Formula  Case  Theory  Remark  Change in the energy barrier on including zero-point energy [eV]  Attempt frequency ν0 (T = 300 °C) [s⁻¹]
inward diffusion of S at the ferromagnetic Ni(100) surface  1.8 S atoms/nm², from its most stable site on the surface to that 2.15 to 4.3 Å deep  rev-vdW-DF2  not checked against measurements; rough, as the saddle is mainly a motion of other atoms; the saddle leads to a state with a displaced host atom  -0.01  4e+12